Calculated properties

r²SCAN+rVV10 gives La4As3 [I-43d] a band centre from the Fermi level (filled shells, As 4p) of -2.73 eV.